transition-state theory on ωB97M-V//r2SCAN+rVV10 run on α-cristobalite SiO2(101) with 4.9 single silanols per nm², reaction O-H* + Ru(EtCp)2 → O-Ru(EtCp)* + EtCpH (Ru(EtCp)2 = bis(ethylcyclopentadienyl)ruthenium) at a full inhibitor layer of (dimethylamino)trimethylsilane (bound by SiMe3(NMe2) + H* → SiC3H9* + C2H7N; 2.5 per nm²), less one molecule per cell,, 1.63 nm² cell, gas at 10 Pa (remark: not checked against measurements; from a constrained structure, not a true saddle; with estimated vibrations) finished: Arrhenius activation energy of the reaction from the adsorbed state (250 °C) = 2.74 eV, log10 of the rate constant of the reaction from the adsorbed state in s⁻¹ (250 °C) = -15.3, log10 of the reverse rate constant in s⁻¹ (250 °C) = 3.9, log10 of the reaction probability per collision (250 °C) = -25.7
transition-state theory on rev-vdW-DF2//r2SCAN+rVV10 run on amorphous Si3N4 with 4.3 NH2 and 4.3 NH per nm², reaction N-H* + TiCl4 → N-TiCl3* + HCl at a full inhibitor layer of acetic acid (bound by AcOH + NH2* → C2H3O2* + NH3; 4.3 per nm²), less one molecule per cell,, 1.16 nm² cell, gas at 10 Pa (remark: not checked against measurements; its edge-sharing tetrahedra may be unusually reactive; one patch of a glass that a learned potential made; the slab has a lower form; with estimated vibrations) finished: Arrhenius activation energy of the reaction from the adsorbed state (250 °C) = 1.23 eV, log10 of the rate constant of the reaction from the adsorbed state in s⁻¹ (250 °C) = 1.2, log10 of the reverse rate constant in s⁻¹ (250 °C) = 10.4, log10 of the reaction probability per collision (250 °C) = -4.9